First-principles data

When SnPbSi6 (space group R3m) is calculated with GFN1-xTB (tight binding) (remark: without LO-TO splitting), the ω_max(Γ) is 440 cm⁻¹.